{"formula": "monoclinic SnMgCu₂S₂Se₂", "sg": "C2", "xc": "r2SCAN", "energy of formation [eV per atom]": -0.7}
{"formula": "Ag4TeSe2", "sg": "P1", "xc": "r2SCAN", "calculated band gap [eV]": 0.0}
{"formula": "tetragonal In₂Co₃", "sg": "P4/mmm", "xc": "MACE-MPA-0 (machine-learned potential)", "energy of formation [eV per atom]": 0.2}
{"formula": "hexagonal CuSi", "sg": "P6₃/mmc", "xc": "HSE06", "mean Fermi velocity [10⁵ m/s]": 8.694}
{"formula": "WPd4Ag", "sg": "Pmmm", "xc": "EAM (force field)", "shear modulus (Hill average) [GPa]": 28.95, "Young's modulus (Hill average) [GPa]": 81.94, "Poisson's ratio (Hill average)": 0.415, "longitudinal speed of sound in a polycrystal [km/s]": 3.978, "transverse speed of sound in a polycrystal [km/s]": 1.517, "elastic Debye temperature [K]": 204.2}
{"formula": "orthorhombic PdGe₂", "sg": "Cmce", "xc": "WC", "density of states within about 0.4 eV of the Fermi level [states/eV per atom]": 0.349}
{"formula": "tetragonal PtSnS₄", "sg": "P-4m2", "case": "+1% uniaxial strain along [001]", "xc": "PBEsol", "volume [Å³ per atom]": 22}
{"formula": "tetragonal CdPb₄Se₅", "sg": "I4/mmm", "xc": "PBEsol", "remark": "doubtful: the gap is so narrow that the bands may be inverted", "hole mass (harmonic mean over directions) [m_e]": 0.218}
{"formula": "CrPt", "sg": "Pmma", "xc": "LDA", "remark": "not the ground state; doubtful", "energy of formation [eV per atom]": -0.2}
{"formula": "L12-ordered CuAu₃", "case": "-1% biaxial strain in the (110) plane", "xc": "PBEsol", "energy relative to the unstrained cell [meV/atom]": 1.390, "mean in-plane stress, positive in tension [GPa]": -1.675}
{"formula": "trigonal CdGeTeO₆", "sg": "P-31m", "case": "-1.5% biaxial strain in the (0001) plane", "xc": "r2SCAN+D3(BJ)", "remark": "doubtful", "density of states within about 0.4 eV of the Fermi level [states/eV per atom]": 0.518}
{"formula": "tetragonal TlSr₃", "sg": "P4/mmm", "case": "on the lattice of Sr3Al", "xc": "PET-OMat-S (machine-learned potential)", "shear modulus (Hill average) [GPa]": 11.19, "Young's modulus (Hill average) [GPa]": 27.64, "elastic constant C11 [GPa]": 34.67, "elastic constant C12 [GPa]": 6.68, "elastic constant C13 [GPa]": 11.52, "elastic constant C33 [GPa]": 27.48}